Calculated properties

When Sn on Hf's site next to Sn on Hf's site in monoclinic HfO2 [P21/c] (charge -2, atom: Sn with 6 O at 1.98 to 2.14 Å, part of the defect) is calculated with PBEsol ΔSCF on r2SCAN geometries (remark: such values missed their lab check, which had only other elements), the Sn 3d core-level shift with respect to Sn_Hf in the 0 charge state is -0.65 eV. When Be on C's site next to Sn on C's site in C [Fd-3m] (charge 0, atom: Sn with 6 C at 1.96 to 2.30 Å and 1 Be at 2.06 Å, part of the defect) is calculated with HSE06 ΔSCF on r2SCAN geometries (remark: such values missed their lab check, which had only other elements; one k-point can split like atoms by about 0.3 eV), the Sn 3d core-level shift with respect to Sn_C in the 0 charge state is 0.34 eV. We ran HSE06 ΔSCF on r2SCAN geometries on Sn on Ga's site next to a vacancy of As in zinc-blende GaAs [F-43m] (charge +2, atom: Sn with 3 As at 2.69 to 2.70 Å, part of the defect) (remark: such values missed their lab check, which had only other elements; one k-point can split like atoms by about 0.3 eV) and found that its Sn 3d core-level shift with respect to Sn_Ga in the +1 charge state is -0.35 eV. When a pair made of a substitutional cadmium impurity at the gallium site and a substitutional tin impurity at the gallium site in wurtzite GaN [P6_3mc] (charge 0, atom: Sn with 4 N at 2.01 to 2.05 Å, part of the defect) is calculated with PBEsol ΔSCF on r2SCAN geometries (remark: such values missed their lab check, which had only other elements), the Sn 3d core-level shift with respect to Sn_Ga in the +1 charge state is -0.49 eV.